| Formula | Space group | Method | Atomic volume [Å^3/atom] |
|---|---|---|---|
| MoS3 | Imma | PBEsol | 18.6 |
| V2RhPt | P4/mmm | MACE-MPA-0 (machine-learned potential) | 14.0 |